Calculated properties

## GaN, Al_Ga-N_i pair, charge 0, spin 1/2, about C1 symmetry, nucleus: Ga with 4 N at 1.86 to 1.93 Å, 1.86 Å from the atom with the most spin
DD-PBE0 on HSE06 geometries results
quadrupole coupling eQVzz/h of ⁶⁹Ga: 12.6 MHz
net spin on the atom (in its Voronoi cell): 0.000 electrons

## InGaZnO4 (P2/m), F on O's site next to Li on Zn's site, Ga and Zn ordered in rows, charge +2, spin 1, on the O site with 3 In and 1 Zn at a mean 2.12 Å, about C1 symmetry, nucleus: Ga with 5 O at 1.85 to 2.09 Å, 1.97 Å from the atom with the most spin, mean of 2 alike
PBEsol on HSE06 geometries results
quadrupole coupling eQVzz/h of ⁶⁹Ga: 14.8 MHz
net spin on the atom (in its Voronoi cell): -0.006 electrons

## beta-Ga2O3 (C2/m), P on O's site, charge 0, spin 1/2, on the O site with 3 Ga at a mean 1.91 Å, about Cs symmetry, nucleus: Ga with 6 O at 1.94 to 2.08 Å, 4.51 Å from the atom with the most spin, mean of 2 alike
DD-PBE0 on HSE06 geometries results
remark: this charge is never the stable one
quadrupole coupling eQVzz/h of ⁶⁹Ga: 11.3 MHz
net spin on the atom (in its Voronoi cell): 0.003 electrons